Computed values

A neutral Cr interstitial in TaCr₃S₈ (space group R-3m) (24-atom supercell) was studied in r2SCAN, where its DOS within ~0.4 eV of EF equals 0.261 states/eV per atom, its spin polarization around the Fermi energy equals 78.56 %, its total spin magnetic moment of the cell equals 20.01 Bohr magnetons and its largest on-site spin moment equals 2.885 Bohr magnetons.
Zr₅BSn₃ (space group P6₃/mcm) was studied in OFR2, where its DOS within ~0.4 eV of EF equals 0.610 states/eV per atom.